{"compound": "gaseous GeH2(NH2)", "system": "name: amidodihydridogermanium", "method": "ωB97M-V//ωB97X-D3(BJ)", "Ge 4p share of the orbital emptied by vertical ionization [%]": 53, "N 2p share of the orbital emptied by vertical ionization [%]": 20, "Ge 4s share of the orbital emptied by vertical ionization [%]": 13, "H 1s share of the orbital emptied by vertical ionization [%]": 10, "root-mean-square radius of the orbital emptied by vertical ionization [Å]": 1.7}
{"compound": "ZrO2", "space_group": "P42/nmc", "system": "interstitial Pd", "method": "r2SCAN with HSE06 band edges", "remark": "a lower state may be missing; less sure for a partly filled d or f shell; the host's gap may be too narrow", "transition level above valence band (+2/+1) [eV]": 2.98, "transition level below conduction band (+2/+1) [eV]": 2.73, "transition level above valence band (+1/0) [eV]": 3.22, "transition level below conduction band (+1/0) [eV]": 2.49}
{"compound": "non-crystalline HfO2 layer over a non-crystalline Al2O3 underlayer", "system": "Hf atom (bonded to 5 O at 1.91 to 2.13 Å; 2.5 Å from the defect's centre; 0.5 Å into the amorphous HfO2 from the interface) at an O vacancy (charge +2; 1.9 Å into the amorphous Al2O3 from the interface) in a stack", "method": "HSE06 ΔSCF", "remark": "atoms' shifts narrowly missed their lab check; one small model of the interface; includes a wider rearrangement of the stack; the frozen core made Hf's shifts 21% too large in test molecules", "core-level Hf 4f binding-energy shift (relative to the same atom without the defect) [eV]": 0.40}
{"compound": "OSG (SiCOH) with two methyl groups per three Si atoms (modeled as Si27C18O45H54)", "system": "reaction Si-CH3 + HBr → Si-Br + CH4 of one molecule with one Si-CH3 bond, at one 1.83 Å bond picked as typical, with the attacked Si bonded to 3 O and 1 C, and the leaving C to 3 H and 1 Si at angles of 109°, 110° and 113° to the bond", "method": "r2SCAN+rVV10", "remark": "the glass is a bond-switching model; other bonds change too", "zero-point correction to the transition-state energy (relative to the free gas and the empty glass) [eV]": 0.07}
{"compound": "BaAl2Ge2", "space_group": "Pnma", "system": "r2SCAN structure, axes b < a < c", "method": "DFT-HSE06", "remark": "its Fermi surface is small, so slight doping could change this greatly", "ballistic conductance per area (across the (111) plane) [×10¹⁵ S/m²]": 0.0242}
{"compound": "aqueous conversion of [Ti(C6H5O7)(OH)3]²⁻ (distorted octahedral, singlet, ligand bound by 1 alcohol O and 2 carboxyl O, protonated at carboxyl O) to [Ti(C6H5O7)(OH)3]²⁻ (octahedral, singlet, ligand bound by 1 alcohol OH and 2 carboxyl O, protonated at coordinated alcohol O)", "system": "ligand, in any protonation state: citrate", "method": "LC-ωPBE-D3(BJ)/SMD//B3LYP-D4 with no outer waters", "remark": "not checked against measurements", "standard Gibbs energy change at 25 °C [kJ/mol]": 2.9}
{"compound": "amorphous mixed oxide of indium, gallium and zinc in the atomic proportions 1:3:2", "system": "In atom (neighbours O at 2.00, 2.13, 2.17, 2.19 and 2.21 Å; nearest metal Ga at 3.05 Å; 5.24 Å from the defect) at an O vacancy holding one H (charge 0; as H on metal; the missing O was bonded to 1 In and 2 Ga; nearest metals Ga at 1.6 Å, Ga at 1.9 Å, In at 2.5 Å, Zn at 3.3 Å and In at 3.5 Å)", "method": "HSE06 on r2SCAN geometries", "remark": "a learned potential made the glass; it may ionize in a larger cell; this form is never the stable one in HSE06", "net s spin on the atom (in its PAW sphere) [electrons]": 0.002, "net p spin on the atom (in its PAW sphere) [electrons]": 0.001, "net d spin on the atom (in its PAW sphere) [electrons]": 0.001}
{"compound": "otherwise hydrogen-covered silicon (001)-(2×1) surface with a germanium top layer", "system": "reaction GeH2* → Ge* + H2(g) (elimination from an adsorbed fragment; the group's H leaves with one of its own H atoms) bridging neighbouring atoms of two dimers in one row (Ge and Ge), 2.36 nm² cell", "method": "transition-state theory on HSE06-D3(BJ)//r2SCAN+rVV10", "remark": "not checked against measurements; a lower path may exist", "log10 of the rate constant of crossing the barrier in s⁻¹ (400 °C)": 1.7, "log10 of the rate constant of crossing the barrier in s⁻¹ (600 °C)": 4.5, "log10 of the rate constant of crossing the barrier in s⁻¹ (800 °C)": 6.3, "log10 of the rate constant of crossing the barrier in s⁻¹ (1000 °C)": 7.5}
{"compound": "monoclinic HfO2", "space_group": "P2_1/c", "system": "oxygen interstitial complexed with titanium on the hafnium site, charge 0, on the O site with 3 Hf at 2.04 to 2.14 Å", "method": "DFT-r2SCAN", "Bader charge of O (one atom 1.2 Å from the defect's centre) [e]": -0.68, "Bader charge of O (one atom 1.4 Å from the defect's centre) [e]": -0.70, "Bader charge of O (one atom 1.9 Å from the defect's centre) [e]": -1.31, "Bader charge of O (one atom 2.1 Å from the defect's centre) [e]": -1.24, "Bader charge of O (one atom 2.2 Å from the defect's centre) [e]": -1.32, "Bader charge of Hf (one atom 2.5 Å from the defect's centre) [e]": 2.66}
{"compound": "V(NEtMe)4 adsorbed on hydroxylated α-Al2O3(0001), with 15.3 bridging OH per nm²", "system": "coverage 0.73 per nm², intact", "method": "ωB97M-V//r2SCAN+rVV10", "remark": "not checked against measurements", "adsorption energy (negative if bound) [eV]": -1.07}
{"compound": "AlMe2Cl adsorbed on hydroxylated bixbyite In2O3(111), with 3.4 bridging OH per nm²", "system": "coverage 0.56 per nm², intact", "method": "RPBE-D3//r2SCAN+rVV10", "remark": "not checked against measurements; at best metastable, as a reacted form is lower in r2SCAN+rVV10", "adsorption energy (against half a free [AlMe2Cl]2 molecule) [eV]": -1.55}
{"compound": "the aqueous cleavage of the Ge-Si bond of GeH(SiH3)(OH)-SiH3 (a cluster model of SiGe) by F⁻", "system": "3 further explicit waters, etchant at 1 mol/L, direct path with no adduct", "method": "LC-ωPBE-D3(BJ)/SMD//B3LYP-D4", "remark": "this method missed its lab check", "Gibbs energy of the reactant complex relative to the separated reactants (25 °C) [kJ/mol]": 27.5, "Gibbs energy of the intermediate relative to the separated reactants (with the bond broken and a new group on the center, 25 °C) [kJ/mol]": 149.4, "Gibbs energy of the second transition state relative to the separated reactants (H transfer, 25 °C) [kJ/mol]": 152.7, "Gibbs energy of the product complex relative to the separated reactants (25 °C) [kJ/mol]": 40.1}
{"compound": "tetragonal (P42/nmc) HfO2 with C on 3.12% of the cation sites", "system": "stress-free, one quasi-random Hf31CO64 cell", "method": "DFT-PBEsol", "remark": "the same calculation in r2SCAN+rVV10 missed its lab check; the tetragonal cell is distorted, and is tetragonal only on average", "mean static permittivity (at fixed strain)": 29.7, "lowest principal static permittivity (at fixed strain)": 20.2, "middle principal static permittivity (at fixed strain)": 31.9, "highest principal static permittivity (at fixed strain)": 37.0}
{"compound": "SiHCH2CHCH2(ads) → CH2CHCH2(ads) + SiH(ads) on NiSi2(111) with Si termination", "method": "RPBE//rev-vdW-DF2", "remark": "no saddle, as the path falls straight to the products", "energy of the proposed path's top above the adsorbed reactant [eV]": 0.50}
{"compound": "ZrO2 in the polar orthorhombic Pca2_1 structure with Al replacing 3.12% and Sc replacing 3.12% of the cations, charge-balanced by vacancies on 1.56% of the O sites", "system": "stress-free, one quasi-random Zr30AlScO63 cell", "method": "DFT (LDA)", "remark": "not checked against measurements", "lattice constant a [Å]": 5.193, "lattice constant b [Å]": 5.006, "lattice constant c [Å]": 5.028}
{"compound": "gas-phase dissociation HfF4(NH3)⁺ (in loosely held pieces) → HfF4 + NH3⁺", "method": "ωB97M-V//ωB97X-D3(BJ)", "remark": "not checked against measurements", "dissociation energy at 0 K [eV]": 0.61}
{"compound": "bare Ru(0001)", "system": "reaction MoO2Cl2 → MoOCl2* + O* at a full inhibitor layer of 3-hexyne (bound by hexyne → C6H9* + ½ H2; 3.2 per nm²), 1.57 nm² cell", "method": "optB88-vdW//r2SCAN+rVV10", "remark": "not checked against measurements; the inhibitors move aside, over an unknown barrier", "reaction energy (from the separated reactants to the adsorbed products) [eV]": -0.54}
{"compound": "amorphous In-Zn oxide (In:Zn = 1:1)", "system": "12 O atoms (those within 4 Å of the defect) at an O vacancy holding one H (charge +1; as H on metal; the missing O was bonded to 4 In; nearest metals In at 2.1 Å, In at 2.1 Å, In at 2.4 Å, In at 2.5 Å and In at 3.6 Å)", "method": "DFT-r2SCAN", "remark": "not checked against measurements; a learned potential made the glass; without the cell's charged background, about 0.2 eV higher per unit of positive charge", "mean initial-state O 1s binding-energy shift (relative to the same atoms without the defect) [eV]": 0.15}
{"compound": "CpH adsorbed on Si-terminated HfSi(210) (axes b < c < a)", "method": "rev-vdW-DF2", "remark": "this method missed its lab check", "adsorption energy (negative if bound) [eV]": -1.17, "formation energy (against CH4(g) and H2(g)) [eV]": 4.83}
{"compound": "amorphous mixed oxide of indium, gallium and zinc in the atomic proportions 4:1:1", "system": "O atom (bonded to 4 In; to 3 In without the defect; 2.35 Å from the defect) at interstitial H (charge -1; as a hydroxyl; nearest metals In at 2.4 Å, In at 2.5 Å, In at 2.8 Å, In at 2.9 Å and In at 2.9 Å)", "method": "LAK on r2SCAN geometries", "remark": "such values missed their lab check; a learned potential made the glass; it may ionize in a larger cell; metals trap two of the electrons, and in HSE06 such forms are almost never as stable as charge +1; includes a lasting rearrangement of the glass", "quadrupole coupling C_Q of ¹⁷O [MHz]": -1.24}
{"compound": "amorphous mixed oxide of indium, gallium and zinc in the atomic proportions 3:1:1", "system": "O atom (neighbours In at 2.11 Å (which has 5 O), In at 2.14 Å (4 O), In at 2.18 Å (6 O); 3.23 Å from the defect) at an O vacancy (charge +1; the missing O was bonded to 4 In; nearest metals In at 1.9 Å, In at 2.1 Å, In at 2.3 Å, In at 2.8 Å and Zn at 3.8 Å)", "method": "HSE06 on r2SCAN geometries", "remark": "a learned potential made the glass; the structure isn't a minimum in HSE06; this form is never the stable one in HSE06", "net s spin on the atom (in its PAW sphere) [electrons]": 0.007, "net p spin on the atom (in its PAW sphere) [electrons]": 0.082}
{"compound": "HMe-amd adsorbed on Al/Rh-terminated RhAl(110)", "system": "HMe-amd: N,N'-dimethylacetamidine", "method": "optB88-vdW//rev-vdW-DF2", "remark": "the same calculation in rev-vdW-DF2 missed its lab check on binding energies", "harmonic free energy of adsorption at 10 Pa (200 °C) [eV]": 0.14, "harmonic free energy of adsorption at 10 Pa (300 °C) [eV]": 0.46, "harmonic free energy of adsorption at 10 Pa (400 °C) [eV]": 0.78}
{"compound": "pair of neutral Mg and Pd atoms in vacuum", "system": "lowest electronic state found, head-on collision, by centre-of-mass energy", "method": "scalar-relativistic CCSD(T)", "remark": "not checked against measurements", "distance of closest approach (at 1 eV) [Å]": 1.782, "distance of closest approach (at 3 eV) [Å]": 1.666, "distance of closest approach (at 10 eV) [Å]": 1.465, "distance of closest approach (at 30 eV) [Å]": 1.243, "distance of closest approach (at 100 eV) [Å]": 0.986, "distance of closest approach (at 300 eV) [Å]": 0.740}
{"compound": "InGaZnO4 (amorphous, quench rate = 270 K/ps)", "system": "Zn atom (bonded to 4 O at 1.92 to 2.15 Å), defect-free, quenched sample 7", "method": "LAK on r2SCAN geometries", "remark": "such values missed their lab check; a learned potential made the glass", "quadrupole coupling C_Q of ⁶⁷Zn [MHz]": 30.7}